DFT results

Within r2SCAN meta-GGA, an O atom (bonded to 1 In, 1 Ga and 1 Zn; 3.84 Å from the defect) at interstitial H (charge -1; as H on metal; nearest metals In at 1.8 Å, Zn at 2.0 Å, Zn at 2.4 Å, Zn at 2.5 Å and In at 3.2 Å) in amorphous InGaZnO4 of low density (5.24 g/cm³) (remark: not checked against measurements; a learned potential made the glass; usually not the lowest form at this charge; without the cell's charged background, about 0.2 eV higher per unit of positive charge; with the core hole its sign may differ) is found to have an initial-state chemical shift of the O 1s binding energy from its mean in the defect-free film of -0.24 eV and a change in the atom's initial-state O 1s binding energy on introducing the defect of -0.21 eV.

An O atom (bonded to 1 In and 3 Zn; 2.87 Å from the defect) at interstitial H (charge -1; as a hydroxyl; nearest metals Zn at 2.7 Å, Ga at 2.7 Å, Zn at 2.7 Å, In at 2.8 Å and In at 3.0 Å) in a-InGaZnO (In:Ga:Zn = 4:2:3) was studied in r2SCAN meta-GGA (remark: not checked against measurements; a learned potential made the glass; metals trap two of the electrons, and in HSE06 such forms are almost never as stable as charge +1; includes a lasting rearrangement of the glass; without the cell's charged background, about 0.2 eV higher per unit of positive charge; with the core hole its sign may differ), where its initial-state chemical shift of the O 1s binding energy from its mean in the defect-free film equals 0.29 eV and its change in the atom's initial-state O 1s binding energy on introducing the defect equals -0.17 eV.

Within r2SCAN meta-GGA, an O atom (bonded to 2 In and 1 Ga; 3.88 Å from the defect) at an O vacancy (charge 0; the missing O was bonded to 1 In, 1 Ga and 2 Zn; nearest metals Ga at 1.6 Å, In at 1.7 Å, Zn at 2.4 Å, Zn at 2.5 Å and Zn at 3.5 Å) in amorphous In-Ga-Zn oxide (In:Ga:Zn = 4:1:1) (remark: not checked against measurements; a learned potential made the glass; with the core hole its sign may differ) is found to have an initial-state chemical shift of the O 1s binding energy from its mean in the defect-free film of -0.37 eV and a change in the atom's initial-state O 1s binding energy on introducing the defect of -0.03 eV.

An O atom (bonded to 2 Ga and 1 Zn; 3.82 Å from the defect) (the higher in shift of 2 such) at interstitial H (charge +1; as a hydroxyl; nearest metals Zn at 2.3 Å, Zn at 2.5 Å, Zn at 2.5 Å, In at 2.6 Å and Ga at 2.7 Å) in a-InGaZnO (In:Ga:Zn = 1:1:4) was studied in r2SCAN meta-GGA (remark: not checked against measurements; a learned potential made the glass; without the cell's charged background, about 0.2 eV higher per unit of positive charge; with the core hole its sign may differ), where its initial-state chemical shift of the O 1s binding energy from its mean in the defect-free film equals 0.38 eV and its change in the atom's initial-state O 1s binding energy on introducing the defect equals 0.10 eV.

Within r2SCAN meta-GGA, an O atom (bonded to 4 Zn; 2.87 Å from the defect) at an O vacancy holding two H (charge 0; as two H on metals; the missing O was bonded to 2 Ga and 2 Zn; nearest metals Ga at 1.9 Å, Zn at 2.3 Å, Zn at 2.7 Å, Zn at 3.0 Å and Ga at 3.0 Å) in Ga-Zn-O in the amorphous phase (Ga:Zn at. ratio 1:1) (remark: not checked against measurements; a learned potential made the glass; with the core hole its sign may differ) is found to have an initial-state chemical shift of the O 1s binding energy from its mean in the defect-free film of 0.14 eV and a change in the atom's initial-state O 1s binding energy on introducing the defect of 0.02 eV.

An O atom (bonded to 2 In and 1 Ga; 2.92 Å from the defect) at interstitial H (charge -1; as H on metal; nearest metals In at 1.8 Å, Ga at 2.3 Å, Ga at 2.9 Å, In at 3.0 Å and Ga at 3.2 Å) in amorphous In-Ga oxide (In:Ga = 1:1) was studied in r2SCAN meta-GGA (remark: not checked against measurements; a learned potential made the glass; usually not the lowest form at this charge; without the cell's charged background, about 0.2 eV higher per unit of positive charge; with the core hole its sign may differ), where its initial-state chemical shift of the O 1s binding energy from its mean in the defect-free film equals -0.57 eV and its change in the atom's initial-state O 1s binding energy on introducing the defect equals -0.44 eV.

Within r2SCAN meta-GGA, an O atom (bonded to 4 Zn; 3.92 Å from the defect) at interstitial H (charge -1; as a hydroxyl; nearest metals Zn at 2.5 Å, In at 2.6 Å, Zn at 2.6 Å, Zn at 2.9 Å and Zn at 3.0 Å) in a-InGaZnO (In:Ga:Zn = 1:1:2) (remark: not checked against measurements; a learned potential made the glass; it may ionize in a larger cell; metals trap two of the electrons, and in HSE06 such forms are almost never as stable as charge +1; includes a lasting rearrangement of the glass; without the cell's charged background, about 0.2 eV higher per unit of positive charge; with the core hole its sign may differ) is found to have an initial-state chemical shift of the O 1s binding energy from its mean in the defect-free film of -0.01 eV and a change in the atom's initial-state O 1s binding energy on introducing the defect of 0.17 eV.

The model's only O atom bonded to three In in the amorphous InGaZn4O7 in a stack of amorphous Al2O3 film on amorphous InGaZn4O7 was studied in PBEsol on HSE06 geometries (remark: atoms' shifts narrowly missed their lab check; one small model of the interface), where its oxygen 1s core-level binding-energy shift (initial state) from the average over the amorphous InGaZn4O7 interior equals -0.42 eV.

An O atom (bonded to 2 In and 1 Ga; to 3 In and 1 Ga without the defect; 3.53 Å from the defect) at interstitial H (charge +1; as a hydroxyl; nearest metals Ga at 2.4 Å, Zn at 2.5 Å, Ga at 2.5 Å, Ga at 2.8 Å and In at 2.9 Å) in a-InGaZnO (In:Ga:Zn = 2:2:1) was studied in r2SCAN meta-GGA (remark: not checked against measurements; a learned potential made the glass; includes a lasting rearrangement of the glass; without the cell's charged background, about 0.2 eV higher per unit of positive charge; with the core hole its sign may differ), where its initial-state chemical shift of the O 1s binding energy from its mean in the defect-free film equals -0.67 eV and its change in the atom's initial-state O 1s binding energy on introducing the defect equals -0.29 eV.

Within r2SCAN meta-GGA, an O atom (bonded to 3 In and 1 Ga; 3.42 Å from the defect) at an O vacancy (charge 0; the missing O was bonded to 3 In; nearest metals In at 1.7 Å, In at 1.9 Å, In at 2.3 Å, In at 3.1 Å and Ga at 3.3 Å) in amorphous In-Ga-Zn oxide (In:Ga:Zn = 2:1:1) (remark: not checked against measurements; a learned potential made the glass; with the core hole its sign may differ) is found to have an initial-state chemical shift of the O 1s binding energy from its mean in the defect-free film of -0.02 eV and a change in the atom's initial-state O 1s binding energy on introducing the defect of -0.22 eV.

Within r2SCAN meta-GGA, an O atom (bonded to 2 In and 2 Zn; 3.21 Å from the defect) (the lower in shift of 2 such) at an O vacancy holding one H (charge +1; as H on metal; the missing O was bonded to 3 In and 1 Zn; nearest metals Zn at 1.8 Å, In at 2.2 Å, In at 2.3 Å, In at 2.5 Å and In at 3.6 Å) in amorphous In-Ga-Zn oxide (In:Ga:Zn = 5:1:3) (remark: not checked against measurements; a learned potential made the glass; without the cell's charged background, about 0.2 eV higher per unit of positive charge; with the core hole its sign may differ) is found to have an initial-state chemical shift of the O 1s binding energy from its mean in the defect-free film of -0.25 eV and a change in the atom's initial-state O 1s binding energy on introducing the defect of -0.13 eV.

Within r2SCAN meta-GGA, an O atom (bonded to 3 In and 1 Zn; 2.68 Å from the defect) at interstitial H (charge -1; as H on metal; nearest metals In at 1.8 Å, Zn at 2.2 Å, Zn at 2.5 Å, Zn at 3.2 Å and In at 3.3 Å) in a-InGaZnO (In:Ga:Zn = 5:1:6) (remark: not checked against measurements; a learned potential made the glass; usually not the lowest form at this charge; without the cell's charged background, about 0.2 eV higher per unit of positive charge; with the core hole its sign may differ) is found to have an initial-state chemical shift of the O 1s binding energy from its mean in the defect-free film of -0.31 eV and a change in the atom's initial-state O 1s binding energy on introducing the defect of -0.32 eV.

An O atom (bonded to 4 In; 2.53 Å from the defect) at an O vacancy holding one H (charge -1; as H on metal; the missing O was bonded to 3 In; nearest metals In at 1.4 Å, In at 1.9 Å, In at 2.3 Å, In at 3.1 Å and In at 3.8 Å) in amorphous-phase In2O3 was studied in r2SCAN meta-GGA (remark: not checked against measurements; a learned potential made the glass; metals trap two of the electrons, and in HSE06 such forms are almost never as stable as charge +1; without the cell's charged background, about 0.2 eV higher per unit of positive charge; with the core hole its sign may differ), where its initial-state chemical shift of the O 1s binding energy from its mean in the defect-free film equals 0.15 eV and its change in the atom's initial-state O 1s binding energy on introducing the defect equals 0.05 eV.

Within r2SCAN meta-GGA, an O atom (bonded to 2 In and 1 Ga; 2.78 Å from the defect) at an O vacancy holding one H (charge +1; as H on metal; the missing O was bonded to 2 In, 1 Ga and 1 Zn; nearest metals In at 2.1 Å, In at 2.3 Å, Ga at 2.3 Å, Zn at 3.0 Å and Zn at 3.4 Å) in a-InGaZnO (In:Ga:Zn = 2:1:3) (remark: not checked against measurements; a learned potential made the glass; without the cell's charged background, about 0.2 eV higher per unit of positive charge; with the core hole its sign may differ) is found to have an initial-state chemical shift of the O 1s binding energy from its mean in the defect-free film of 0.23 eV and a change in the atom's initial-state O 1s binding energy on introducing the defect of 0.18 eV.

An O atom (bonded to 1 Ga and 3 Zn; 3.90 Å from the defect) at an O vacancy (charge +2; the missing O was bonded to 1 In and 2 Zn; nearest metals In at 2.1 Å, Zn at 2.3 Å, Zn at 3.0 Å, Ga at 3.3 Å and Zn at 3.4 Å) in a-InGaZnO (In:Ga:Zn = 1:3:6) was studied in r2SCAN meta-GGA (remark: not checked against measurements; a learned potential made the glass; without the cell's charged background, about 0.2 eV higher per unit of positive charge; with the core hole its sign may differ), where its initial-state chemical shift of the O 1s binding energy from its mean in the defect-free film equals 0.60 eV and its change in the atom's initial-state O 1s binding energy on introducing the defect equals 0.07 eV.

Within r2SCAN meta-GGA, an O atom (bonded to 3 Ga; 3.97 Å from the defect) at interstitial H (charge -1; as H on metal; nearest metals Ga at 1.6 Å, Ga at 2.1 Å, Ga at 3.0 Å, Ga at 3.1 Å and Zn at 3.3 Å) in Ga-Zn-O in the amorphous phase (Ga:Zn at. ratio 5:1) (remark: not checked against measurements; a learned potential made the glass; usually not the lowest form at this charge; includes a lasting rearrangement of the glass; without the cell's charged background, about 0.2 eV higher per unit of positive charge; with the core hole its sign may differ) is found to have an initial-state chemical shift of the O 1s binding energy from its mean in the defect-free film of -0.14 eV and a change in the atom's initial-state O 1s binding energy on introducing the defect of -0.28 eV.

Within r2SCAN meta-GGA, an O atom (bonded to 3 Ga; 2.82 Å from the defect) at interstitial H (charge +1; as a hydroxyl; nearest metals Ga at 2.4 Å, Ga at 2.5 Å, Ga at 2.5 Å, Ga at 2.7 Å and Ga at 2.8 Å) in amorphous-phase Ga2O3 (remark: not checked against measurements; a learned potential made the glass; without the cell's charged background, about 0.2 eV higher per unit of positive charge; with the core hole its sign may differ) is found to have an initial-state chemical shift of the O 1s binding energy from its mean in the defect-free film of 0.66 eV and a change in the atom's initial-state O 1s binding energy on introducing the defect of 0.11 eV.

An O atom (neighbours Zn at 2.05 Å (which has 4 O), In at 2.06 Å (4 O), In at 2.16 Å (6 O), In at 2.24 Å (5 O)) in amorphous In-Zn oxide (In:Zn = 2:1) (defect-free, quenched sample 1) was studied in r2SCAN meta-GGA (remark: not checked against measurements; a learned potential made the glass), where its initial-state chemical shift of the O 1s binding energy from its mean in the defect-free film equals 0.24 eV.

Within r2SCAN meta-GGA, an O atom (bonded to 3 In and 1 Ga; 3.33 Å from the defect) at an O vacancy holding one H (charge +1; as H on metal; the missing O was bonded to 3 In and 1 Ga; nearest metals In at 2.0 Å, In at 2.2 Å, In at 2.3 Å, Ga at 2.9 Å and In at 3.7 Å) in In-Ga-O in the amorphous phase (In:Ga at. ratio 3:1) (remark: not checked against measurements; a learned potential made the glass; without the cell's charged background, about 0.2 eV higher per unit of positive charge; with the core hole its sign may differ) is found to have an initial-state chemical shift of the O 1s binding energy from its mean in the defect-free film of 0.69 eV and a change in the atom's initial-state O 1s binding energy on introducing the defect of 0.05 eV.

Within r2SCAN meta-GGA, an O atom (bonded to 5 Zn; to 4 Zn without the defect; 2.84 Å from the defect) at interstitial H (charge -1; as H on metal; nearest metals Zn at 1.7 Å, Zn at 1.7 Å, Zn at 2.6 Å, Zn at 2.6 Å and Zn at 2.7 Å) in amorphous In-Zn oxide (In:Zn = 1:3) (remark: not checked against measurements; a learned potential made the glass; usually not the lowest form at this charge; without the cell's charged background, about 0.2 eV higher per unit of positive charge; with the core hole its sign may differ) is found to have an initial-state chemical shift of the O 1s binding energy from its mean in the defect-free film of -0.10 eV and a change in the atom's initial-state O 1s binding energy on introducing the defect of -0.12 eV.

An O atom (bonded to 2 In and 1 Ga; 3.09 Å from the defect) at interstitial H (charge +1; as a hydroxyl; nearest metals In at 2.5 Å, In at 2.6 Å, In at 2.7 Å, In at 2.9 Å and In at 3.1 Å) in amorphous In-Ga-Zn oxide (In:Ga:Zn = 10:1:1) was studied in r2SCAN meta-GGA (remark: not checked against measurements; a learned potential made the glass; includes a lasting rearrangement of the glass; without the cell's charged background, about 0.2 eV higher per unit of positive charge; with the core hole its sign may differ), where its initial-state chemical shift of the O 1s binding energy from its mean in the defect-free film equals -0.12 eV and its change in the atom's initial-state O 1s binding energy on introducing the defect equals 0.02 eV.

An O atom (bonded to 1 In and 2 Ga; 3.30 Å from the defect) at an O vacancy (charge 0; the missing O was bonded to 2 In, 1 Ga and 1 Zn; nearest metals Zn at 1.7 Å, Ga at 1.7 Å, In at 2.6 Å, In at 3.0 Å and In at 3.7 Å) in amorphous In-Ga-Zn oxide (In:Ga:Zn = 3:2:1) was studied in r2SCAN meta-GGA (remark: not checked against measurements; a learned potential made the glass; with the core hole its sign may differ), where its initial-state chemical shift of the O 1s binding energy from its mean in the defect-free film equals -0.14 eV and its change in the atom's initial-state O 1s binding energy on introducing the defect equals -0.21 eV.

An O atom (bonded to 2 In, 1 Ga and 1 Zn; 2.57 Å from the defect) at interstitial H (charge -1; as H on metal; nearest metals Zn at 1.6 Å, Ga at 1.8 Å, In at 3.0 Å, Zn at 3.5 Å and In at 3.5 Å) in amorphous In-Ga-Zn oxide (In:Ga:Zn = 2:1:2) was studied in r2SCAN meta-GGA (remark: not checked against measurements; a learned potential made the glass; usually not the lowest form at this charge; includes a lasting rearrangement of the glass; without the cell's charged background, about 0.2 eV higher per unit of positive charge; with the core hole its sign may differ), where its initial-state chemical shift of the O 1s binding energy from its mean in the defect-free film equals -0.08 eV and its change in the atom's initial-state O 1s binding energy on introducing the defect equals 0.17 eV.

An O atom (bonded to 4 Zn; to 1 In and 3 Zn without the defect; 2.23 Å from the defect) at interstitial H (charge -1; as a hydroxyl; nearest metals Zn at 2.4 Å, Zn at 2.5 Å, Zn at 2.5 Å, Zn at 2.5 Å and Zn at 2.6 Å) in In-Zn-O in the amorphous phase (In:Zn at. ratio 1:5) was studied in r2SCAN meta-GGA (remark: not checked against measurements; a learned potential made the glass; it may ionize in a larger cell; metals trap two of the electrons, and in HSE06 such forms are almost never as stable as charge +1; without the cell's charged background, about 0.2 eV higher per unit of positive charge; with the core hole its sign may differ), where its initial-state chemical shift of the O 1s binding energy from its mean in the defect-free film equals -0.22 eV and its change in the atom's initial-state O 1s binding energy on introducing the defect equals 0.01 eV.

Within r2SCAN meta-GGA, an O atom (bonded to 3 In and 1 Zn; 2.87 Å from the defect) at an O vacancy holding one H (charge +1; as H on metal; the missing O was bonded to 2 In and 2 Zn; nearest metals Zn at 1.9 Å, In at 2.1 Å, In at 2.3 Å, Zn at 2.9 Å and Zn at 3.5 Å) in In-Zn-O in the amorphous phase (In:Zn at. ratio 1:2) (remark: not checked against measurements; a learned potential made the glass; without the cell's charged background, about 0.2 eV higher per unit of positive charge; with the core hole its sign may differ) is found to have an initial-state chemical shift of the O 1s binding energy from its mean in the defect-free film of 0.05 eV and a change in the atom's initial-state O 1s binding energy on introducing the defect of 0.14 eV.

An O atom (bonded to 4 In; 2.48 Å from the defect) at an O vacancy holding two H (charge +2; as one H on metal and a hydroxyl; the missing O was bonded to 4 In; nearest metals In at 1.9 Å, In at 2.2 Å, In at 2.3 Å, In at 2.3 Å and Zn at 3.5 Å) in In-Zn-O in the amorphous phase (In:Zn at. ratio 1:1) was studied in r2SCAN meta-GGA (remark: not checked against measurements; a learned potential made the glass; without the cell's charged background, about 0.2 eV higher per unit of positive charge; with the core hole its sign may differ), where its initial-state chemical shift of the O 1s binding energy from its mean in the defect-free film equals 0.43 eV and its change in the atom's initial-state O 1s binding energy on introducing the defect equals 0.27 eV.

An O atom (bonded to 2 In and 1 Ga; 3.16 Å from the defect) at an O vacancy holding one H (charge +1; as H on metal; the missing O was bonded to 1 In and 2 Ga; nearest metals Ga at 2.1 Å, Ga at 2.5 Å, In at 3.1 Å, Ga at 3.2 Å and Ga at 3.6 Å) in In-Ga-O in the amorphous phase (In:Ga at. ratio 2:1) was studied in r2SCAN meta-GGA (remark: not checked against measurements; a learned potential made the glass; without the cell's charged background, about 0.2 eV higher per unit of positive charge; with the core hole its sign may differ), where its initial-state chemical shift of the O 1s binding energy from its mean in the defect-free film equals -0.08 eV and its change in the atom's initial-state O 1s binding energy on introducing the defect equals -0.05 eV.

An O atom (bonded to 2 In and 2 Zn; 2.98 Å from the defect) at interstitial H (charge -1; as a hydroxyl; nearest metals Ga at 2.3 Å, In at 2.7 Å, In at 2.7 Å, Zn at 3.1 Å and In at 3.2 Å) in a-InGaZnO (In:Ga:Zn = 3:1:2) was studied in r2SCAN meta-GGA (remark: not checked against measurements; a learned potential made the glass; metals trap two of the electrons, and in HSE06 such forms are almost never as stable as charge +1; includes a lasting rearrangement of the glass; without the cell's charged background, about 0.2 eV higher per unit of positive charge; with the core hole its sign may differ), where its initial-state chemical shift of the O 1s binding energy from its mean in the defect-free film equals -0.14 eV and its change in the atom's initial-state O 1s binding energy on introducing the defect equals -0.10 eV.

Within r2SCAN meta-GGA, an O atom (bonded to 1 In, 2 Ga and 1 Zn; 3.08 Å from the defect) at an O vacancy (charge 0; the missing O was bonded to 2 Ga and 1 Zn; nearest metals Ga at 1.5 Å, Ga at 1.6 Å, Zn at 2.1 Å, Zn at 3.4 Å and Ga at 3.5 Å) in a-InGaZnO (In:Ga:Zn = 1:2:1) (remark: not checked against measurements; a learned potential made the glass; with the core hole its sign may differ) is found to have an initial-state chemical shift of the O 1s binding energy from its mean in the defect-free film of 0.41 eV and a change in the atom's initial-state O 1s binding energy on introducing the defect of -0.20 eV.